Calculated properties

| formula | case | theory | remark | result |
|---|---|---|---|---|
| Ge(001)-(2×1):H surface, apart from the reacting sites | reaction SiH3CH3(g) → SiH2CH3* + H* (dissociative adsorption) at the two atoms of one dimer (bare Ge and bare Ge), 2.56 nm² cell | HSE06-D3(BJ)//r²SCAN+rVV10 with a ωB97M-V cluster correction | r2SCAN+rVV10 missed its lab check on barriers | activation barrier from the adsorbed state 0.86 eV; transition-state energy relative to the separated reactants 0.29 eV; reverse barrier height E_b,rev 2.12 eV; max(E_j − E_i) over all states i and later states j of the reaction path 0.86 eV |
| clean Cu(111) | reaction Mo(NMe2)4 → Mo(NMe2)3* + NMe2* (Mo(NMe2)4 = tetrakis(dimethylamido)molybdenum), 0.88 nm² cell | rev-vdW-DF2//r²SCAN+rVV10 | r2SCAN+rVV10 missed its lab check on barriers; crowded by its periodic images; the saddle may be that of another motion | E_a from the adsorbed state 0.55 eV; transition-state energy relative to the separated reactants -0.65 eV |
| slab of Si(111) whose top-layer atoms are each capped with one H | etch step (*Si)SiCl3 + H2O(g) → *SiH + SiCl3(OH)(g) (H2O breaking the last Si-Si back bond), 1.15 nm² cell | RPBE//r²SCAN+rVV10 | r2SCAN+rVV10 missed its lab check on barriers | energy barrier from the adsorbed reactants to the transition state 1.74 eV; transition-state energy relative to the separated reactants 1.81 eV; activation energy of the reverse reaction starting from the adsorbed products 2.73 eV; ΔE_overall (maximum of later-state minus earlier-state energy, incl. desorption) 1.81 eV |
| clean Ru(0001) | reaction MoOF4 → MoF4* + O*, 1.01 nm² cell | r²SCAN+rVV10 | this method missed its lab check on barriers; a lower path may exist; a structure isn't fully relaxed; an unconfirmed saddle; the adsorbed molecule has a nearly broken bond | E_a from the adsorbed state 0.40 eV |
| β-Si3N4(0001) with 6.0 NH2 and 6.0 NH per nm² | reaction Hf-N-H* + TaCl5 → Hf-N-TaCl4* + HCl (next cycle's ligand exchange; following N-H* + HfCl4 → N-HfCl3* + HCl and then N-HfCl3* + NH3 → N-HfCl2(NH2)* + HCl and then N-HfCl2(NH2)* + NH3 → N-HfCl(NH2)2* + HCl and then N-HfCl(NH2)2* + NH3 → N-Hf(NH2)3* + HCl; the grafted Hf is bonded to one N and two NH2 of the surface), 1.50 nm² cell | HSE06-D3(BJ)//r²SCAN+rVV10 | r2SCAN+rVV10 missed its lab check on barriers; a higher saddle may lie on the way; other bonds change too | activation barrier from the adsorbed state 0.70 eV; ΔE‡_overall, largest rise from any state to a subsequent one, desorption step included 1.76 eV |
| a-SiO2 with 2.1 OSiMe3/nm² and 2.1 OH/nm² | etch step (*O)3Si(OH) + HCl(g) → (*O)2SiCl(OH) + *OH (HCl breaking the Si-O back bond), at the Si that starts bonded to O at 1.61, O at 1.61, O at 1.62 and O at 1.65 Å, whose 1.65 Å bond breaks, 1.45 nm² cell | HSE06-D3(BJ)//r²SCAN+rVV10 | r2SCAN+rVV10 missed its lab check on barriers; one patch of a glass that a learned potential made; one site of one small amorphous model; the reference surface relaxed to a lower form | energy barrier from the adsorbed reactants to the transition state 2.06 eV; transition-state energy relative to the separated reactants 1.73 eV; back-reaction barrier 0.22 eV; overall forward barrier (maximum energy rise between any two states in reaction order) 2.06 eV |
| Cl-passivated Si(001)-(2×1) | reaction SiH2(g) + Cl* → SiH2Cl* (insertion in a surface bond) at a surface Ge atom next to Ge, 2.36 nm² cell | RPBE//r²SCAN+rVV10 | not checked against measurements; a lower path may exist | activation barrier from the adsorbed state 0.03 eV; reverse barrier height E_b,rev 1.64 eV |
| clean amorphous InGaZnO4 surface | etch step *In + *OH + HF(g) → *In-F + H2O(g) (HF turning OH into H2O, with its F going to In; once the site has reacted with 1 HF), 1.16 nm² cell | ωB97M-V//r²SCAN+rVV10 | not checked against measurements; one patch of a glass that a learned potential made | intrinsic activation energy (relative to the adsorbed reactant) 0.32 eV; transition-state energy relative to the separated reactants -0.09 eV; activation energy of the reverse reaction, measured from the adsorbed products 0.17 eV; max_(i<j) (E_j − E_i) along the reaction path, including desorption 0.40 eV |
| clean Pt(111) | reaction MoO2Cl2 → MoO2Cl* + Cl*, 1.07 nm² cell | RPBE//r²SCAN+rVV10 | r2SCAN+rVV10 missed its lab check on barriers; a higher saddle may lie on the way; a lower path may exist; its electronic state is in doubt; the adsorbed molecule has a nearly broken bond | E_a from the adsorbed state 0.01 eV |
| clean GaAs(001)(2×4)-β2 | reaction 2 As (top layer) → As2(g) + a dimer vacancy (desorption of a group V dimer) at the two atoms of one dimer (bare As and bare As), the dimer is a top one, 2.55 nm² cell | rev-vdW-DF2//r²SCAN+rVV10 | not checked against measurements; for the first to leave a perfect terrace; no saddle was found | activation energy barrier (E_a) 3.03 eV |
| amorphous HfO2 with 6.7 OH per nm², carrying the product of Ru(dmbd)(CO)3 → Ru(dmbd)(CO)2* + CO | reaction Ru(dmbd)(CO)2* + H2 → RuH(CO)2(dmbd·H)* (and then RuC8H12O2 leaves to the gas), 1.19 nm² cell | rev-vdW-DF2//r²SCAN+rVV10 | not checked against measurements; one patch of a glass that a learned potential made; the precursor's own reaction is doubtful; the saddle may be that of another motion | E_a from the adsorbed state 0.83 eV; transition-state energy relative to the separated reactants 0.75 eV |
| native oxide of Co metal (wurtzite CoO(0001) model, 5.7 bridging OH groups per nm²) | reaction O-H* + MoOF4 → O-MoF4(OH)*, 1.40 nm² cell | rev-vdW-DF2//r²SCAN+rVV10 | r2SCAN+rVV10 missed its lab check on barriers; a higher saddle may lie on the way; includes a rearrangement of the surface; other bonds change too; this method nearly closes the oxide's gap | E_a from the adsorbed state 1.24 eV |
| hydroxylated α-Al2O3(0001) surface (15.3 bridging OH nm⁻²) | reaction O-H* + SiMe3(OEt) → O-SiMe3* + EtOH (first ligand exchange), 1.37 nm² cell | r²SCAN+rVV10 | this method missed its lab check on barriers | activation barrier from the adsorbed state 1.64 eV; transition-state energy relative to the separated reactants 0.81 eV; E_a,rev (from an intermediate) 0.18 eV; ΔE‡_overall, largest rise from any state to a subsequent one, desorption step included 2.41 eV |
| bare Co(0001) | reaction Mo(C6H6)2 → Mo(C6H6)* + C6H6*, 0.84 nm² cell | rev-vdW-DF2//r²SCAN+rVV10 | r2SCAN+rVV10 missed its lab check on barriers; a higher saddle may lie on the way; crowded by its periodic images; the adsorbed molecule has a nearly broken bond; the saddle covers only part of the step | E_a from the adsorbed state 1.05 eV |
| otherwise H-terminated diamond (111) surface | reaction C2H4(g) → C2H4* (addition to dangling bonds; one C atom bonds to the bare site) at a bare C atom, a neighbouring C bears H, 0.88 nm² cell | HSE06-D3(BJ)//r²SCAN+rVV10 | r2SCAN+rVV10 missed its lab check on barriers; a barrierless path may exist | activation barrier from the adsorbed state 0.31 eV; transition-state energy relative to the separated reactants 0.10 eV; reverse barrier height E_b,rev 0.78 eV; max(E_j − E_i) over all states i and later states j of the reaction path 0.31 eV |
| bare C54 TiSi2(001) surface | reaction Ru(dmpd)2 → Ru(dmpd)* + dmpd* (with further changes of bonds; Ru(dmpd)2 = bis(2,4-dimethylpentadienyl)ruthenium), 1.57 nm² cell | r²SCAN+rVV10 | this method missed its lab check on barriers; a higher saddle may lie on the way; crowded by its periodic images; includes a rearrangement of the surface; other bonds change too; the adsorbed molecule has a nearly broken bond; the saddle may be that of another motion; the slab has a lower form | E_a from the adsorbed state 1.82 eV |